First-principles data

Within r2SCAN+rVV10, a SrRuO$_{3}$/t-PbTiO$_{3}$ (P4mm)/SrRuO$_{3}$ (001) junction with RuO$_{2}$-terminated electrodes at zero bias (short circuit) (17 cation planes thick, ending in PbO, cubic perovskite SrRuO3 strained to fit the film, abrupt single-domain model, planes counted from the interface that the polarization points away from) (remark: not checked against measurements) is found to have a Bader charge averaged over the cations in cation plane 13 of 1.43 e, a Bader charge averaged over the cations in cation plane 14 of 2.31 e, a Bader charge averaged over the cations in cation plane 15 of 1.43 e, a Bader charge averaged over the cations in cation plane 16 of 2.30 e and a Bader charge averaged over the cations in cation plane 17 of 1.43 e. Within rev-vdW-DF2, CH$_{3}$F* on Al/Ir-terminated IrAl(110) is found to have a closest F(ads)–Al(surf) contact of 2.20 Å, a longest C–H bond in the adsorbed species of 1.10 Å and a C–F bond length in the adsorbate of 1.44 Å. Within r2SCAN-D4/SMD//B3LYP-D4 with no outer waters, the aqueous equilibrium [Au(H2O)2]⁺ + C6H4N3⁻ ⇌ [Au(C6H4N3)(H2O)] + H2O (ligand, in any protonation state: benzotriazole) (remark: the same calculation in ωB97M-V/SMD missed its lab check; the method's mean absolute error on like measurements is 8.8 log units) is found to have a lg K for complex formation at 25 °C of 20.4. e + CoOBr → O + CoBr+ + 2e (dissociative ionization, gas phase) was studied in B2GP-PLYP-D3(BJ)//ωB97X-D3(BJ) (remark: not checked against measurements), where its thermodynamic threshold energy at 0 K equals 12.93 eV. NH$_{2}$ adsorbed on Ni(111) (surface cell area 0.85 nm²) was studied in rev-vdW-DF2, where its electron work function at a surface coverage of 9.4 nm⁻² equals 3.12 eV and its average Bader charge per adsorbate at a coverage of 9.4 nm⁻² equals -0.42 e. An O atom (bonded to 2 In and 1 Zn; 3.00 Å from the defect) at interstitial H (charge -1; as H on metal; nearest metals Ga at 1.6 Å, Zn at 1.8 Å, Ga at 3.0 Å, Zn at 3.2 Å and Ga at 3.3 Å) in low-density a-InGaZnO$_{4}$ (ρ = 5.24 g/cm³) was studied in LAK on r2SCAN geometries (remark: such values missed their lab check; a learned potential made the glass; usually not the lowest form at this charge), where its electric quadrupole coupling constant C_Q of the O-17 nucleus equals 5.20 MHz. H$_{2}$O adsorption on fluorinated rutile-phase GeO$_{2}$(110) (5.6 F_t and 5.6 F_br per nm²) (molecular adsorbate, areal density 0.93 nm⁻²) was studied in ωB97M-V//r2SCAN+rVV10 (remark: not checked against measurements; depends on the slab's thickness), where its adsorbate binding energy E$_{b}$ (more negative = stronger binding) equals -0.32 eV. the PtSi(011) surface reaction SiCl$_{3}$OC(CH$_{3}$)(CHC(CH$_{3}$)(O)) → SiCl$_{2}$OC(CH$_{3}$)(CHC(CH$_{3}$)(O)) + Cl (all species adsorbed, Si termination, axes b < a < c) was studied in rev-vdW-DF2 (remark: this method missed its lab check), where its E$_{TS}$ − E(gas-phase reactant) equals -1.64 eV. Within r2SCAN + T-matrix and Boltzmann transport, a tellurium-on-carbon substitution in 3C-CSi [#216] (q = +1, 1 unpaired spin, defect density 1e20 cm⁻³, without phonon-carrier scattering) (remark: this method missed its lab check on dopants that give free carriers; the defect's scattering is probably a little low; leaves out scattering by the defect's spin or reorientation; may not be converged in the phonon mesh) is found to have a LTC at room temperature with the defect modelled solely by changes in interatomic force constants of 307 W/(m K). Within r2SCAN ΔSCF on r2SCAN+rVV10 geometries, a surface Hf atom (bonded to 4 F and 4 O; 2.2 Å below the adsorbate-free surface's top heavy atom; one of 2 alike) beside intact adsorbed pyridine on fluorinated monoclinic HfO2(-111), with 18.3 F per nm² (coverage 0.76 per nm²) (remark: its lab check passed, but had no case like this; the surface is metastable, as it has a lower form; its calibration, in a metal, may not carry over; a bond of the surface opens; less sure for a transition metal in a compound) is found to have a Hf 4f7/2 core ionization energy (relative to the vacuum level of the surface with no adsorbate, calibrated using one experimental peak) of 24.72 eV. Within LAK on r2SCAN geometries, an O atom (neighbours Zn at 1.97 Å (which has 4 O), In at 2.15 Å (6 O), In at 2.17 Å (6 O); H at 2.26 Å; 2.26 Å from the defect) at interstitial H (charge 0; as H on metal; nearest metals Zn at 1.7 Å, In at 2.5 Å, Zn at 3.1 Å, In at 3.1 Å and In at 3.3 Å) in a-In–Ga–Zn–O with cation ratio In:Ga:Zn = 5:1:6 (remark: a learned potential made the glass; the structure isn't a minimum in HSE06; this form is never the stable one in HSE06) is found to have a ¹⁷O a$_{iso}$ of -61.0 MHz, a smallest-magnitude ¹⁷O A-tensor principal component of -22.0 MHz, a ¹⁷O hyperfine principal value (intermediate in magnitude) of -23.0 MHz and an oxygen-17 principal hyperfine parameter A of largest magnitude of -139 MHz. An O atom (neighbours Ga at 1.90 Å (which has 6 O), Zn at 2.02 Å (4 O), In at 2.12 Å (5 O), In at 2.29 Å (6 O)) in a-In–Ga–Zn–O with cation ratio In:Ga:Zn = 2:1:1 (sample 3, generated by quenching, no defect introduced, smeared by 1 eV, energy axis anchored to the peak position measured for ZnO) was studied in r2SCAN with a full core hole (remark: such values missed their lab check; a learned potential made the glass), where its rising-edge energy at 0.25 Mb in the O K-edge absorption spectrum equals 531.81 eV, its O K-edge XAS intensity-weighted average energy (IWAE, 528–548 eV) equals 538.75 eV, its O K-edge XAS peak position (1st of 2 peaks) equals 535.0 eV and its energy of the 2nd of 2 peaks in the O K-edge XANES equals 539.2 eV. Interstitial W in wurtzite InN [P63mc] (with chemical potentials relative to the elements of -1.09 eV for W) was studied in r2SCAN with HSE06 band edges + a hydrogenic model with r2SCAN's band mass (remark: an unsure finite-size correction; a lower state may be missing; not checked against measurements), where its formation energy (charge +3, Fermi level at VBM) equals 1.59 eV, its formation energy (charge +2, Fermi level at VBM) equals 2.22 eV, its formation energy (charge +1, Fermi level at VBM) equals 2.88 eV and its formation energy (charge 0, Fermi level at VBM) equals 3.55 eV. A surface Mo atom (bonded to 10 Mo, and to 2 C of the adsorbate; 0.1 Å above the adsorbate-free surface's top heavy atom) beside intact adsorbed PhSH on pristine Mo(110) (areal coverage of 0.89 per square nanometer) was studied in r2SCAN+rVV10 (remark: at best metastable, as a reacted form is lower), where its shortest Mo–Mo bond length equals 2.72 Å, its Mo-Mo bond length (max) equals 3.18 Å, its shortest Mo(surface)–C(adsorbate) bond length equals 2.29 Å and its d$_{max}$(Mo–C_ads) equals 2.60 Å. the F-43m SiGe host with bismuth incorporated at 3.12% of the germanium lattice positions (7.3×10²⁰ cm⁻³) (ordered alloy, neutral dopants in a periodic supercell, undoped r2SCAN lattice parameters, without SOC) was studied in HSE06 on r2SCAN geometries (remark: not checked against measurements), where its E$_{F}$ − E$_{C}$ (rigid-band approximation, undoped host at the same electron concentration) equals 0.242 eV and its DOS at the Fermi level in the rigid-band approximation (undoped host, same electron density) equals 4.8e+21 per eV per cm³. Within transition-state theory on r2SCAN+rVV10, the reaction O-H* + MoCl5 → O-MoCl4* + HCl at a full inhibitor layer of ethanol (bound by EtOH + OH* → C2H5O* + H2O; 5.4 per nm²), less one molecule per cell, on OH-terminated amorphous Al$_{2}$O$_{3}$ (7.2 OH nm⁻²) (A = 1.11 nm², P = 10 Pa) (remark: not checked against measurements; from a constrained structure, not a true saddle; one patch of a glass that a learned potential made; the slab has a lower form; with estimated vibrations) is found to have a log10 of the pre-exponential factor for the reaction from the adsorbed state in s⁻¹ at 400 °C of 13.2 and a log10(k/s⁻¹) from the adsorbed state at 400 °C of -0.2. hexagonal P$_{4}$Ru$_{6}$Sc [#187] (at the r2SCAN equilibrium geometry) was studied in r2SCAN+SOC + Boltzmann transport with a constant mean free path (remark: the same calculation in r2SCAN missed its lab check; so anisotropic that a polycrystal's value can lie far from the mean), where its Hall carrier concentration n$_{H}$ at 295 K (from the magnitude of the mean R$_{H}$) equals 17.4 ×10²² cm⁻³ and its carrier Hall mobility normalised to a mean free path of 1 nm at 295 K equals 0.175 cm2/V·s. Within r2SCAN+rVV10, rock-salt MgO with 1 Ba for Mg in 16 formula units (stress-free, space group Im-3m) (remark: not checked against measurements) is found to have an average bond length at the Mg sites of 2.130 Å, a shortest Mg bond length of 1.918 Å, an effective coordination number of Mg of 5.8, a maximum atomic displacement of Mg relative to its ideal position of 0.08 Å, an average bond length at the Ba sites of 2.397 Å and a shortest Ba bond length of 2.397 Å. An ordered monolayer of the thiol C4H10S (R-SH → RS* + ½ H2, R = butyl) on unmodified TiN (100) surface (coverage 3.74 molecules nm⁻², 1 per surface cell) was studied in rev-vdW-DF2, where its number of tail bonds in the gauche conformation equals 0 per cell, its average number of bonds anchoring the adsorbate to the surface equals 2 per molecule and its average S–Ti bond length (molecule–surface) equals 2.63 Å. the gas-phase reaction Si(CH3)2(N(CH3)2)2 + cyclo[NHSiH2NHSiH2] → Si(CH3)2(N(CH3)2)(cyclo[NSiH2NHSiH2]) + HN(CH3)2 (second reactant: a molecular model of a silazane ring of two Si; surface modeled: silicon nitride) was studied in ωB97X-D3(BJ) (remark: a structure keeps a stray imaginary mode), where its ΔS$_{rxn}$ at 298 K and 1 bar equals 7.9 J/(mol K) and its zero-point energy correction to the reaction enthalpy equals 3.3 kJ/mol. Within non-spin-polarized r2SCAN+rVV10//rev-vdW-DF2 in VASP, the C$_{2}$H$_{5}$* → CH$_{3}$CH* + H* reaction on IrSi(011) (remark: the same calculation in rev-vdW-DF2 missed its lab check; these minima needn't be the lowest) is found to have an E$_{TS}$ − E$_{min}$, with min the local minimum just before the transition state of 0.981 eV and a reverse reaction barrier, E$_{b}$,rev, from the minimum reached by downhill relaxation from the TS to the product side of 0.158 eV. zinc blende Al$_{0.83}$Sc$_{0.17}$N doped with 2.08% La on the cation sites (fully relaxed Al$_{39}$Sc$_{8}$LaN$_{48}$ supercell, one special quasi-random structure) was studied in DFT (LDA) (remark: not checked against measurements), where its relative energy with respect to the wurtzite phase equals 72.1 meV per formula unit. hexagonal 2H-WS$_{2}$ (P63/mmc) with S sites 2.08% occupied by N (7.7×10²⁰ dopants/cm³) (bulk layered compound, periodic impurities in the neutral charge state, lattice vectors from r2SCAN+rVV10 before doping, SOC off) was studied in HSE06 on r2SCAN+rVV10 geometries (remark: not checked against measurements; its carriers are neither clearly free nor bound), where its doping-induced conduction band edge shift (aligned at the host cores) equals 0.072 eV, its spectral weight P$_{Km}$(k) of the conduction band edge state equals 95 % and its CBM weight on N equals 0.3 %. MoCl5 adsorbed on a full inhibitor layer of butanoic acid (bound by nPrCOOH → C4H7O* + O* + ½ H2; 4.0 per nm²), less one molecule per cell, on bare W(110) surface (A = 1.48 nm², P = 10 Pa) was studied in transition-state theory on rev-vdW-DF2//r2SCAN+rVV10 (remark: not checked against measurements; with estimated vibrations), where its base-10 logarithm of the equilibrium fractional coverage of the intact adsorbate at 400 °C, without reactions equals 0.0.